Computed values

According to r2SCAN+SOC, KRbSb2S4 (C2) has a formation energy from the elements of -0.88 eV per atom.